Computed values

[PBEsol] K2TeCl4I2 in I4/m: theoretical density = 3.302 g/cm3, nearest-neighbor distance averaged over all atoms = 2.784 Å, cell length a = 7.553 Å, unit-cell parameter c = 10.60 Å, average K-site bond length (12 nearest neighbors) = 3.808 Å
[r2SCAN] Ti2Sn in P63/mmc: enthalpy of formation = -0.4 eV atom⁻¹
[vdW-DF-cx] YFe2Ge2 in I4/mmm (remark: doubtful: it relaxed to a cell whose proportions differ from the given one's by over 8%): electronic density of states near the Fermi level (within about 0.2 eV) = 0.984 states/eV per atom, spin polarization P close to the Fermi level = -47.50 %, maximum atom-resolved spin moment = 0.513 μ_B
[HSE06] Mg2MnN3 in P-1 (remark: doubtful: the step to a band edge, which was taken from another method's bands, may not hold here): calculated minimum direct band gap = 2.060 eV
[PET-OMat-S (machine-learned potential)] Ta3Nb3W4Mo4 in Amm2, Amm2 order with 50% unlike pairs: atomic volume = 17 Å³/atom
[LDA] Sb4S3 in R-3m, +2% equibiaxial strain in (0001): energy difference ΔE with respect to the unstrained lattice = 5.965 meV per atom, average in-plane stress (tensile positive) = 1.889 GPa
[PBEsol] CaWAs3 in C2/m, on the lattice of BaWAs3: electronic density of states near the Fermi level (within about 0.2 eV) = 0.480 states/eV per atom
[PBEsol] Ca3In2O6 in I4/mmm, P = 12 GPa: atomic volume = 13 Å³/atom